Simulation summary

low-density a-InGaZnO₄ model with ρ = 5.53 g·cm⁻³, O atom (bonded to 3 In and 1 Ga; 3.36 Å from the defect) at an O vacancy holding one H (charge +1; as H on metal; the missing O was bonded to 3 In and 1 Ga; nearest metals Ga at 1.9 Å, In at 2.5 Å, In at 2.5 Å, In at 2.6 Å and Ga at 3.3 Å) by LAK on r2SCAN geometries (remark: such values missed their lab check; a learned potential made the glass) => nuclear quadrupole coupling constant C_Q of ¹⁷O -1.93 MHz